First-principles data

When In3AlNSb3 [P3m1] is calculated with r2SCAN, the DOS within ~0.2 eV of EF is 0.142 states/eV per atom, the Hill shear modulus is 14.47 GPa, the modulus of elasticity (Hill average) is 39.76 GPa, the elastic stiffness constant C11 is 64.86 GPa, the elastic stiffness constant C12 is 50.96 GPa and the elastic stiffness constant C13 is 34.14 GPa.
When orthorhombic Mo₃PtB₄ [Pmmm] (+1.5% uniaxial strain along [100]) is calculated with r2SCAN, the cell volume per atom is 10 Å^3/atom.
We ran r2SCAN on monoclinic ZnSn₂O₅ [C2/c] and found that its crystal density is 5.721 g/cm³, its mean NN distance is 1.960 Å, its unit-cell edge length a is 7.795 Å, its b lattice parameter is 8.605 Å, its lattice constant c is 7.687 Å and its angle β between the conventional lattice vectors a and c is 120.5 deg.
We ran SevenNet-l3i5+D3(BJ) (machine-learned potential) on monoclinic C₂₄Cl₁₆N₂ [P2₁/c] and found that its formation enthalpy is 0.0 eV per atom.
When B7N3P3As [Imm2] is calculated with optB86b-vdW, the computed smallest direct gap is 0.336 eV.
We ran PBEsol on hexagonal RhCo₆Pt [P6̄m2] and found that its crystal density is 11.78 g/cm³, its mean NN distance is 2.468 Å, its unit-cell edge length a is 5.109 Å, its lattice constant c is 4.064 Å and its ⟨d⟩ from the Rh site to its 12 NNs is 2.551 Å.
When orthorhombic C₄H₁₂Si [Pnma] (at 4 GPa) is calculated with HSE06+D3, the computed energy gap is 7.9 eV.
When tetragonal Sr₂WO₄ [I4/mmm] (+2% biaxial strain in the (100) plane) is calculated with MACE-MPA-0 (machine-learned potential), the cell volume per atom is 15 Å^3/atom.
We ran PET-OMat-S (machine-learned potential) on rhombohedral Ba₄Se₃ [R3̄m] and found that its incompressibility is 24 GPa.
When triclinic In₂AlGaSe₆ [P1] (+1.5% uniaxial strain along [001]) is calculated with HSE06, the cell volume per atom is 28 Å^3/atom.
We ran HSE06 on TaNi4Al5 [P4/mmm] (+1% biaxial strain in the (001) plane) and found that its DOS within ~0.2 eV of EF is 0.233 states/eV per atom.
We ran r2SCAN on orthorhombic MoWCo₄Ni₂ [Cmmm] (+2.4% biaxial strain in the (010) plane, other dimensions held) and found that its DOS within ~0.2 eV of EF is 1.151 states/eV per atom, its energy relative to the unstrained structure is 23.96 meV per atom and its average in-plane stress (tensile positive) is 13.09 GPa.
When tetragonal Ca₂AuGaSe₄ [I4̄2m] is calculated with r2SCAN, the crystal density is 4.646 g/cm³, the mean NN distance is 2.556 Å, the unit-cell edge length a is 6.211 Å, the lattice constant c is 12.28 Å and the ⟨d⟩ from the Ca site to its 4 NNs is 2.815 Å.
When hexagonal Fe₄PtNi [P6/mmm] is calculated with OFR2, the magnetic moment per atom is 1.6 Bohr magnetons per atom.
When monoclinic C₂₂H₁₄N₂ [P2₁/c] (at 2 GPa) is calculated with r2SCAN+D3(BJ) (remark: doubtful: the result may have an error that comes from the set-up or the analysis), the electron effective mass is 1.26 mₑ.
When trigonal IrCoCu₂Al₆ [P3̄m1] (P-3m1 order with 33% unlike pairs) is calculated with HSE06 (remark: doubtful: it includes the strain energy of another functional's geometry), the energy per atom referenced to the P3m1 atomic arrangement is 0.442 meV per atom.
When monoclinic Pb₂SnZnS₄ [Pm] is calculated with HSE06, the formation enthalpy is -0.5 eV per atom.
We ran r2SCAN+D3(BJ)+SOC on orthorhombic UBC [Cmcm] (+2.4% biaxial strain in the (001) plane) and found that its DOS within ~0.2 eV of EF is 1.487 states/eV per atom, its energy relative to the unstrained structure is 19.31 meV per atom and its average in-plane stress (tensile positive) is 10.47 GPa.
When orthorhombic BiSb₃S₃Te₃ [Imm2] (at 2 GPa) is calculated with TM, the computed energy gap is 0.0 eV.
When tetragonal Rb₃MnCl₅ [I4/mcm] is calculated with HISS, the elastic stiffness constant C44 is 10.07 GPa, the maximum local spin moment is 4.501 μB, the Poisson's ratio (Hill) is 0.259, the longitudinal wave speed cL in a polycrystal is 2.832 km s⁻¹, the polycrystalline transverse sound velocity is 1.615 km s⁻¹ and the ΘD (elastic) is 168.7 K.
When monoclinic TiCr₂S₆ [C2/m] (+1.5% uniaxial strain along [010]) is calculated with r2SCAN+rVV10, the magnetic moment per atom is 0.5 Bohr magnetons per atom.
We ran PBEsol on monoclinic Zr₃CoBi [P2₁/m] and found that its DOS within ~0.2 eV of EF is 0.840 states/eV per atom.
We ran r2SCAN+D3(BJ) on 1T-HfS₂ [P3̄m1] and found that its energy per atom referenced to the Fd3̄m structure is -8.96 meV per atom.
When rhombohedral Mg₃IrO₆ [R3̄] (+1% biaxial strain in the (0001) plane) is calculated with r2SCAN, the unit-cell edge length a is 8.663 Å, the lattice constant c is 10.03 Å, the crystal density is 5.518 g/cm³, the mean NN distance is 1.959 Å, the distance from magnesium to the closest atom in its first coordination shell is 2.008 Å and the longest Mg–X distance (X = first-shell neighbor) is 2.198 Å.